| compound | space group | case | functional | mean phonon thermal conductivity κph at 300 K and 50 nm grain size from the Boltzmann transport equation with a machine-learned interatomic potential [W/(m K)] |
|---|---|---|---|---|
| ZrTe4 | P21/m | temperature: 300, grain: 50 | Boltzmann equation in PET-MAD, on a structure that the potential relaxed and DFT didn't | 0.88 |